## amorphous InGaZnO4, Zn atom (bonded to 4 O; 3.52 Å from the defect) at an O vacancy (charge +2; the missing O was bonded to 2 In and 2 Zn; nearest metals Zn at 2.2 Å, In at 2.4 Å, In at 2.4 Å, Ga at 3.0 Å and Zn at 3.5 Å)
r2SCAN results
remark: not checked against measurements; a learned potential made the glass; includes a lasting rearrangement of the glass; without the cell's charged background, about 0.2 eV higher per unit of positive charge; with the core hole its sign may differ
Zn 1s binding energy shift in the initial-state approximation, relative to the Zn mean in the pristine film: -0.22 eV
initial-state Zn 1s core-level shift (CLS) from the same atom's binding energy in the pristine structure: -0.15 eV